First-principles data

an isolated pair of neutral Ca and Tl atoms, lowest electronic state found; scalar-relativistic r2SCAN; energy of the next electron configuration found above the lowest (2.6 Å apart) 0.20 eV; energy of the next electron configuration found above the lowest (2.8 Å apart) 0.09 eV
the aqueous cleavage of the Si-C bond of Si(OH)3-C(SiH3)3 (a cluster model of SiC or SiCO) by water, 3 further explicit waters, in pure water, direct path with no adduct; r2SCAN-D4/SMD//B3LYP-D4 (remark: this method missed its lab check); Gibbs energy of the reactant complex relative to the separated reactants (25 °C) 3.4 kJ/mol; Gibbs energy of the transition state relative to the separated reactants (Si-O forms, Si-C breaks and 4 H transfers, 25 °C) 108.8 kJ/mol; Gibbs energy of the product complex relative to the separated reactants (25 °C) -64.2 kJ/mol
a Si dangling bond (backed by two Ge and one Si) near the interface of HfO2/SiO2 on Si0.75Ge0.25(001) strained to Si, 0.6 Å into the Si0.75Ge0.25 from interface 4, the lower (001) face of Si0.75Ge0.25 against SiO2, total charge 0, reaction: Si-H + NH3 → Si-NH2 + H2; DFT (r2SCAN) (remark: one path at one site in one model; the bonds that change differ from those named; an end point may not be fully relaxed; more than one step, with one saddle converged; the path dips below its end; not checked against measurements); reverse barrier 0.94 eV
aqueous conversion of [Cu(C4H5NO4)(H2O)]⁻ (T-shaped, singlet, ligand bound by 1 amine N and 1 carboxyl O) to [Cu(C4H6NO4)(OH)]⁻ (linear, singlet, ligand bound by 1 amine N, protonated at carboxyl O), balanced by liquid water; ligand, in any protonation state: L-aspartate; ωB97M-V/SMD//B3LYP-D4 with no outer waters (remark: not checked against measurements); standard Gibbs energy change at 25 °C 12.5 kJ/mol
an extra Ru atom in hydrogenated amorphous silicon carbonitride (SiCN:H) with 21% H, charge 0, mean over cells' lowest sites; DFT (r2SCAN) (remark: the glass is a bond-switching model; the guest binds to a flaw of the glass in some cells); Bader charge of Ru -0.24 e; net spin moment 0 μB
gas-phase reaction ZrCl4(OH2) → ZrCl4 + H2O; ωB97M-V//PBE0-D3(BJ) (remark: not checked against measurements); bond dissociation enthalpy at 298 K 63.5 kJ/mol; Gibbs energy of reaction at 298 K and 1 bar 28 kJ/mol; Gibbs energy of reaction at 500 K and 1 bar 3 kJ/mol; Gibbs energy of reaction at 700 K and 1 bar -20 kJ/mol
tetragonal polymorph of ZrO$_{2}$ (P42/nmc) with 6.25% of its cation sites taken by Gd and 6.25% by Nb, fully relaxed, single Zr$_{28}$Gd$_{2}$Nb$_{2}$O$_{64}$ SQS; DFT (LDA) (remark: not checked against measurements); mean optical permittivity 5.62
polar o-phase (Pca21) Hf$_{0.5}$Zr$_{0.5}$O$_{2}$ (011) film with 8 layers of metal ions and vacuum on both sides, polar axis c, Hf and Zr in alternate planes, at -3% biaxial strain, with 1 × (OH⁻ added on the positive face and H⁺ added on the negative face) per 35 Å² cell; PBEsol on r2SCAN+rVV10 geometries (remark: not checked against measurements); surface energy (mean of both faces, relative to the equally strained crystal and free H2O at 0 K) 1.05 J/m²; energy relative to the bulk monoclinic (P21/c) phase without strain and free H2O at 0 K 409.6 meV per cation; energy of the equally strained crystal that it was cut from relative to the bulk monoclinic (P21/c) phase without strain 121.2 meV per cation
step in which adsorbed CH$_{3}$C(CH$_{2}$)N and adsorbed O react to give adsorbed CH$_{3}$C(CH)N and adsorbed OH on Mo(321); r2SCAN+rVV10//rev-vdW-DF2 (remark: not checked against measurements); reaction energy (each species adsorbed separately) 0.23 eV
gaseous Si(CH2SiMe3)(OMe)3⁺, doublet, in loosely held pieces, cation of: trimethoxy(trimethylsilylmethyl)silane; ωB97X-D3(BJ); shortest Si-C distance 1.842 Å; shortest Si-O distance 1.603 Å
the aqueous cleavage of the Ga-P bond of Ga(OH)2(H2O)-PH2 (a cluster model of GaP) by OH⁻, 3 further explicit waters, etchant at 1 mol/L, hydrolysis; DLPNO-CCSD(T)/CBS//B3LYP-D4 plus ωB97M-V/SMD solvation (remark: this method missed its lab check; in ωB97M-V/SMD it lies below a neighboring minimum, so is no barrier from that side; includes the metal's uptake of water; the metal may hold too few waters); Gibbs energy of the second transition state relative to the separated reactants (H transfer, 25 °C) 19.6 kJ/mol
monoclinic (P21/c) Hf0.5Zr0.5O2 with Ba on 6.25% of the cation sites and compensating vacancies on 3.12% of the O sites, clamped to the polar phase's (001) plane at -2% biaxial strain, in its own lowest orientation, one quasi-random Hf15Zr15Ba2O62 cell; r2SCAN+rVV10; mean Bader charge of Ba 1.53 e; mean Bader charge of Hf 2.71 e; mean Bader charge of Zr 2.66 e; mean Bader charge of O -1.35 e
rutile TiO2, (110) film strained 25% of the way to the lattice of WO2, space group Imma; DFT (PBEsol) (remark: not checked against measurements); theoretical band gap 1.93 eV
Br substituting for Te in free-standing monolayer 2H-MoTe$_{2}$; dielectric-dependent range-separated hybrid r2SCAN; most stable charge with Fermi level in mid gap 1 e; highest stable charge 1 e; lowest stable charge -1 e
AlN, C in an interstitial position (C$_{i}$); DD-RSH-CAM (remark: a lower state may be missing; this method missed its lab check on levels); zero phonon line (hole capture at charge 0) 3.51 eV; relaxation energy (hole capture at charge 0) 1.33 eV; mean phonon energy (hole capture at charge 0) 108 meV; lower bound on the Huang Rhys factor (hole capture at charge 0) 12.4; classical barrier to nonradiative capture (hole capture at charge 0) 0.89 eV; emission peak if radiative (hole capture at charge 0) 2.18 eV
[Sn(C$_{3}$H$_{2}$O$_{4}$)(OH)$_{4}$]2- (solvent: water), octahedral, singlet, ligand bound by 2 carboxyl O; ligand, in any protonation state: malonate; ωB97M-V/SMD//B3LYP-D4 with no outer waters; intrinsic atomic orbital charge on Sn 1.92 e; intrinsic atomic orbital charge on the malonate ligand -1.47 e; mean intrinsic atomic orbital charge per hydroxide ligand -0.61 e; intrinsic atomic orbital charge on the most positive H 0.381 e
polar AbA BcB configuration of parallel bilayer MoS$_{2}$, biaxially strained by -2%, stacking written from the bottom layer up, anion sites capitalized; rev-vdW-DF2 (remark: not checked against measurements); electrostatic potential step (vacuum above minus below) -55.7 mV; interlayer shear mode of rigid layers 22.0 cm-1; interlayer breathing mode of rigid layers 36.5 cm-1; splitting of the top two valence bands at K 60 meV; mean electrostatic potential at the upper layer's atoms minus the lower's -53.3 mV
amorphous In-Ga-Zn oxide (In:Ga:Zn = 2:1:1), O atom (bonded to 1 In, 1 Ga and 2 Zn; 2.67 Å from the defect) at an O vacancy holding one H (charge +1; as H on metal; the missing O was bonded to 2 In and 1 Ga; nearest metals In at 2.1 Å, In at 2.4 Å, Zn at 2.6 Å, Ga at 2.7 Å and Zn at 3.1 Å); HSE06 on r2SCAN geometries (remark: such values missed their lab check; a learned potential made the glass; the sign means little, as η is near 1); quadrupole coupling C_Q of ¹⁷O 0.95 MHz
reaction HMe-amd* → Me-amd* + H* on Si-terminated IrSi(011) (axes b < a < c), HMe-amd: N,N'-dimethylacetamidine, Me-amd: N,N'-dimethylacetamidinate; rev-vdW-DF2; N-H distance in the transition state (breaking bond) 1.67 Å; magnitude of the transition state's imaginary frequency (rigid slab) 205 cm-1; net Bader charge on the adsorbate in the transition state -0.51 e; zero-point correction to the forward barrier -0.20 eV
Cl adatom on free-standing monolayer GaSe; hybrid DFT (HSE06) (remark: not checked against measurements); formation energy when neutral (from Cl2 gas) 0.21 eV
pristine NiAl(110), F atom (in F5W; bonded to W, and to Al of the surface; F-W 2.12 Å, F-surface Al 1.83 Å) of reacted WF6 (split into F5W (on Al and Ni) and F (on Al)), adsorption density 1.08 nm⁻²; r2SCAN ΔSCF on r2SCAN+rVV10 geometries (remark: not checked against measurements; other products may be lower); core-level F 1s binding-energy shift (relative to F bonded to W in gaseous WF6, after adding the adsorbate-free surface's work function) -3.58 eV; initial-state part of the F 1s shift (relative to F bonded to W in gaseous WF6, after adding the adsorbate-free surface's work function) -1.17 eV; final-state (screening) part of the F 1s shift (relative to F bonded to W in gaseous WF6, after adding the adsorbate-free surface's work function) -2.41 eV
polar o-phase (Pca21) ZrO$_{2}$ (101) film with 8 layers of metal ions and vacuum on both sides, c as polar axis, positive polar surface functionalized with NH$_{2}$⁻ and negative one with H⁺, areal density 1 per 37 Å² each; r2SCAN+rVV10 (remark: not checked against measurements); spacing between cation layers 7 and 8 (counted from the polarization's positive face) 1.637 Å
TiBr4 adsorbed on Al-terminated γ-TiAl(110); rev-vdW-DF2; shortest bond from adsorbate Ti to surface Ti 2.79 Å; shortest bond from adsorbate Ti to surface Al 2.98 Å; shortest bond from adsorbate Br to surface Al 2.51 Å; Ti-Br bond length within the adsorbate 2.62 Å
polar orthorhombic ZrO$_{2}$ (space group Pca2_1) with 6.25% of the cations replaced by La and 3.12% by Mo, fully relaxed, single Zr$_{29}$La$_{2}$MoO$_{64}$ SQS; hybrid DFT (HSE06) (remark: not checked against measurements); mean optical permittivity 4.68